First-principles data

## tetragonal rutile stannic oxide
r2SCAN results
electron effective mass: 0.21 m₀
expt.: electron mass = 0.3 m_e (density-of-states)

## PbCdSTe (R3m)
r2SCAN results
electron effective mass: 0.17 m₀

## HfTiS4 (P-3m1), 2 + 2 superlattice
r²SCAN+D3(BJ) results
electron effective mass: 0.95 m₀

## BeAlGaTe4 (I-4), 1 + 1 superlattice
r2SCAN results
electron effective mass: 0.35 m₀